Calculated properties

Task: estimate the PBEsol result for tetragonal HfSi4C5 (space group I-4m2) (remark: doubtful).
Answer: lattice constant c 22.68 Å

Q: What does optB88-vdW give for monoclinic Co2PdPtSi4 (space group Pm) (-2% uniaxial deformation along [010]) (remark: doubtful: it includes the strain energy of another functional's geometry)?
A: The energy difference ΔE with respect to the unstrained lattice is 3.402 meV atom⁻¹.

Task: estimate the PET-OMat-S (machine-learned potential) result for Fe3CoPt8 (space group P2/m) (remark: not the ground state).
Answer: V/N 14.5 A^3/atom

Q: What does rigid-ion Morse (force field) give for ilmenite-type MgGeO3 (space group R-3) (on the lattice of MgTiO3)?
A: The bulk modulus K is 133 GPa.
In experiments on MgGeO3 (ilmenite structure, R-3), the bulk modulus is 187 GPa (isothermal, pressure derivative assumed 4, static compression).